Compound; Case; Method; Remark; Result
reaction Mo(CH2CHCH2)Cp(CO)2* + O* → Mo(CH2CHCH2)(CO)2* + cyclo[CH(O)CHCHCHCH]* on Mo(321); -; RPBE//rev-vdW-DF2; this method puts whole depositions too far uphill; reaction energy relative to isolated adsorbed species, without coadsorbate interactions -0.01 eV
C at the coincidence interface of Cu(111) with Ta-terminated WC-type TaN(0001); one solute atom per 0.66 nm², matched at 4:3 surface cells, rotated by 30°, TaN strained by -0.6% and -0.6%; PBEsol; "not checked against measurements; an idealized interface, with no sites tried inside the TaN; the two sides sheared, so it depends on the coverage"; ΔE_seg for the lowest-energy segregation site, bulk Cu interstitial reference (negative = attractive) -1.95 eV
the gas-phase reaction ZrCp2Me2 + HF → ZrCp2MeF + CH4; -; PBE0-D3(BJ); not checked against measurements; "ΔrH(298 K) -209.4 kJ/mol; ΔrS(298 K, 1 bar) 0 J/(mol K)"
additional C atom in a-Ti₄₂Si₈N₅₀; mean value for the set of cells; r2SCAN; "not checked against measurements; the glass itself settled at a saddle, which makes this unsure; a site's energy may be too low, if the glass itself settled; a learned potential made the glass"; zero-point correction to the activation energy of diffusion -0.03 eV